DFT results

crystal, space group, system, method, remark, mean distance between the dopant and its 12 nearest neighbours [angstrom]
RbCsPtI6, F-43m, "Sr substituting for Rb, 1 in 4", DFT-PBEsol, "doubtful: the cells may differ in a second way, such as a distortion that only some of them made, so their differences needn't come from the stated change", 3.829